Calculated properties

- the aqueous cleavage of the Si-Si bond of SiH(SiH3)2-SiH3 (a cluster model of silicon) by water (helped by H3PO4), 3 further explicit waters, etchant at 1 mol/L, associative path: PBE0-D3(BJ)/SMD//B3LYP-D4 (remark: this method missed its lab check) ΔG$_{RC}$ relative to isolated reactants (T = 25 °C) 26.5 kJ mol⁻¹, ΔG$_{IM}$ relative to the sum of the isolated reactants (adduct intermediate, T = 25 °C) 139.9 kJ mol⁻¹, Gibbs energy ΔG of the second TS (silicon–silicon bond cleavage and hydrogen transfer) relative to the separate reactants at 25 °C 161.4 kJ mol⁻¹, relative Gibbs energy of the post-reaction complex (25 °C, separated reactants as zero) -7.2 kJ mol⁻¹
- aqueous Sc(OH)$_2$(H$_2$O)-OSc(OH)$_2$(H$_2$O) + HCl reaction (Sc–O cleavage, Sc$_2$O$_3$ cluster model), 3 further explicit waters, etchant at 1 mol/L, its parts already together, a path on which the metal first binds the new group: ωB97M-V/C-PCM//B3LYP-D4 (remark: this method missed its lab check; includes the metal's uptake of water; the metal may hold too few waters; forms with a further bridge, which can be much lower, were left out) ΔG$_{RC}$ relative to isolated reactants (T = 25 °C) -130.6 kJ mol⁻¹, ΔG‡(TS1) vs. separated reactants (Sc–Cl formation, 25 °C) -122.7 kJ mol⁻¹, relative Gibbs energy ΔG of the intermediate (bond uncleaved, incoming non-water group bound to the metal, 25 °C, separated reactants as zero) -152.2 kJ mol⁻¹, free energy of the second transition state (Sc–O bond breaking) relative to the isolated reactants at 25 °C -69.1 kJ mol⁻¹, relative Gibbs energy of the post-reaction complex (25 °C, separated reactants as zero) -121.5 kJ mol⁻¹
- the aqueous cleavage of the Si-Ge bond of Si(OH)3-GeH3 (a cluster model of SiGe) by F⁻, 3 further explicit waters, etchant at 1 mol/L, associative path: ωB97M-V/SMD//B3LYP-D4 (remark: this method missed its lab check) ΔG$_{RC}$ relative to isolated reactants (T = 25 °C) 14.9 kJ mol⁻¹, ΔG‡(TS1) vs. separated reactants (Si–F formation, 25 °C) 33.0 kJ mol⁻¹, ΔG(INT1, adduct) at 25 °C relative to separated reactants 25.9 kJ mol⁻¹, free energy of the second transition state (Si–Ge bond breaking) relative to the isolated reactants at 25 °C 30.2 kJ mol⁻¹, Gibbs free energy of the second intermediate (bond cleaved, new group on the central atom) relative to the separated reactants at 25 °C -0.2 kJ mol⁻¹, ΔG(TS3, H transfer) vs. separated reactants at 25 °C 14.4 kJ mol⁻¹
- aqueous-phase scission of the gallium–arsenic bond in Ga(OH)$_2$(H$_2$O)-AsH$_2$ (a molecular model for GaAs) by the HF$_2$⁻ ion, 3 further explicit waters, etchant at 1 mol/L, a path on which the metal first binds the new group: PBE0-D3(BJ)/SMD//B3LYP-D4 (remark: this method missed its lab check; includes the metal's uptake of water; the metal may hold too few waters) ΔG$_{RC}$ relative to isolated reactants (T = 25 °C) -9.2 kJ mol⁻¹, ΔG‡(TS1) vs. separated reactants (Ga–F formation, 25 °C) 26.5 kJ mol⁻¹, ΔG(INT1) at 25 °C relative to separated reactants (scissile bond intact, incoming non-water ligand coordinated to the metal) -18.3 kJ mol⁻¹, relative Gibbs energy of TS2 (hydrogen transfer, 25 °C, separated reactants as zero) 38.0 kJ mol⁻¹, free energy of intermediate 2, with the bond unbroken and a new non-aqua ligand on the metal centre, relative to the isolated reactants at 25 °C 31.8 kJ mol⁻¹, relative Gibbs energy of the post-reaction complex (25 °C, separated reactants as zero) -19.0 kJ mol⁻¹
- aqueous cleavage of the Si-N bond of Si(NH2)2-NH in the ring Si(NH2)2NH(SiH2NH) (a cluster model of silicon nitride) by HF with H3O⁺, 3 further explicit waters, etchant at 1 mol/L, its parts already together, associative path: PBE0-D3(BJ)/SMD//B3LYP-D4 (remark: this method missed its lab check) ΔG$_{RC}$ relative to isolated reactants (T = 25 °C) -31.0 kJ mol⁻¹, G(TS1) − G(separated reactants) for Si–F bond formation with H transfer at 25 °C -14.6 kJ mol⁻¹, ΔG(INT1, adduct) at 25 °C relative to separated reactants -68.0 kJ mol⁻¹, G(INT2, adduct) − G(separated reactants) at 25 °C -123.2 kJ mol⁻¹, G$_{rel}$ of the 3rd TS (Si-N bond-breaking step, T = 25 °C, zero at isolated reactants) -119.0 kJ mol⁻¹, relative Gibbs energy of the post-reaction complex (25 °C, separated reactants as zero) -218.1 kJ mol⁻¹
- aqueous reaction in which HF breaks the Ge-Ge bond of the Ge model cluster GeH$_2$(GeH$_3$)-GeH$_3$, 3 further explicit waters, etchant at 1 mol/L, direct path with no adduct: ωB97M-V/C-PCM//B3LYP-D4 (remark: this method missed its lab check) ΔG$_{RC}$ relative to isolated reactants (T = 25 °C) 41.5 kJ mol⁻¹, Gibbs energy of activation Δ‡G at 25 °C referenced to the separated reactants (Ge–F bond making, Ge–Ge bond breaking, 4 hydrogen transfers) 172.4 kJ mol⁻¹, relative Gibbs energy of the post-reaction complex (25 °C, separated reactants as zero) 54.5 kJ mol⁻¹
- H$_3$PO$_4$-promoted aqueous hydrolysis of the Si–O bond in the borosilicate glass model cluster Si(OH)$_3$–OB(OH)$_2$, 3 further explicit waters, etchant at 1 mol/L, associative path: ωB97M-V/SMD//B3LYP-D4 (remark: this method missed its lab check) ΔG$_{RC}$ relative to isolated reactants (T = 25 °C) 19.0 kJ mol⁻¹, ΔG‡(TS1) vs. separated reactants (Si–O formation, 25 °C) 64.8 kJ mol⁻¹, ΔG(INT1, adduct) at 25 °C relative to separated reactants 55.2 kJ mol⁻¹, Gibbs free energy change from the isolated reactants to the second transition state (involving 2 H transfers) at 25 °C 71.7 kJ mol⁻¹, G(INT2, adduct) − G(separated reactants) at 25 °C 69.5 kJ mol⁻¹, ΔG(isolated reactants → TS3) at 25 °C with Si-O bond breaking and H transfer in TS3 69.7 kJ mol⁻¹
- wet-etch step in which aqueous OH⁻ breaks the Nb-O bond of the Nb2O5 cluster model NbO(OH)2-ONbO(OH)2, hydrolysis reaction, 3 additional explicit waters, etchant concentration 1 mol/L: PBE0-D3(BJ)/SMD//B3LYP-D4 (remark: this method missed its lab check; includes the metal's uptake of water; the metal may hold too few waters; forms with a further bridge, which can be much lower, were left out) ΔG$_{RC}$ relative to isolated reactants (T = 25 °C) -62.1 kJ mol⁻¹, free energy barrier to Nb–O bond breaking measured from the isolated reactants at 25 °C -17.9 kJ mol⁻¹, relative Gibbs energy of the post-reaction complex (25 °C, separated reactants as zero) -25.7 kJ mol⁻¹
- aqueous oxidation of the Si-H bond of Si-H at a corner of a ten-atom cage cut from silicon and capped with H, as on a (111) face (a cluster model of silicon) by H2O2, 3 further explicit waters, etchant at 1 mol/L, multistep oxidation: ωB97M-V/C-PCM//B3LYP-D4 (remark: this method missed its lab check) ΔG$_{RC}$ relative to isolated reactants (T = 25 °C) 36.8 kJ mol⁻¹, ΔG$_{IM}$ relative to the sum of the isolated reactants (adduct intermediate, T = 25 °C) 117.0 kJ mol⁻¹, relative free energy ΔG of transition state 2 (H–O formation with rupture of Si–H and O–O) at 25 °C with the separated reactants taken as zero 150.4 kJ mol⁻¹, relative Gibbs energy of the post-reaction complex (25 °C, separated reactants as zero) -378.0 kJ mol⁻¹
- aqueous cleavage of the Si-Ge bond of SiH-Ge at a corner of a ten-atom cage cut from silicon and capped with H, as on a (111) face, with Si elsewhere (a cluster model of SiGe) by OH⁻, 3 further explicit waters, etchant at 1 mol/L, direct path with no adduct: r2SCAN-D4/SMD//B3LYP-D4 (remark: this method missed its lab check) ΔG$_{RC}$ relative to isolated reactants (T = 25 °C) 30.2 kJ mol⁻¹, free energy of activation for the first step (Si–O bond formation with Si–Ge bond scission and H transfer) measured from the separated reactants at 25 °C 49.7 kJ mol⁻¹, intermediate free energy referenced to the free reactants (bond broken, entering group bonded to the centre, 25 °C) 13.2 kJ mol⁻¹, relative Gibbs energy of TS2 (hydrogen transfer, 25 °C, separated reactants as zero) 30.2 kJ mol⁻¹, relative Gibbs energy of the post-reaction complex (25 °C, separated reactants as zero) -31.2 kJ mol⁻¹
- aqueous oxidation of the Si-B bond of SiH2(OH)-BH3⁻ (a cluster model of boron-doped silicon) by H2O2, 3 further explicit waters, etchant at 1 mol/L, one-step oxidation: PBE0-D3(BJ)/SMD//B3LYP-D4 (remark: this method missed its lab check) ΔG$_{RC}$ relative to isolated reactants (T = 25 °C) 17.9 kJ mol⁻¹, Gibbs energy of the transition state relative to the separated reactants (Si-O forms, B-O forms, Si-B breaks, O-O breaks and H transfer, 25 °C) 119.5 kJ/mol, relative Gibbs energy of the post-reaction complex (25 °C, separated reactants as zero) -450.6 kJ mol⁻¹
- aqueous-phase scission of the gallium–phosphorus bond in Ga(OH)$_2$(H$_2$O)-PH$_2$ (a molecular model for GaP) by the OH⁻ ion, 4 further explicit waters, etchant at 1 mol/L, hydrolysis: PBE0-D3(BJ)/SMD//B3LYP-D4 (remark: this method missed its lab check; includes the metal's uptake of water; the metal may hold too few waters) ΔG$_{RC}$ relative to isolated reactants (T = 25 °C) -56.8 kJ mol⁻¹, Gibbs energy of the intermediate relative to the separated reactants (with the bond broken and no new group other than water on the metal, 25 °C) 16.4 kJ/mol, relative Gibbs energy of the post-reaction complex (25 °C, separated reactants as zero) -51.0 kJ mol⁻¹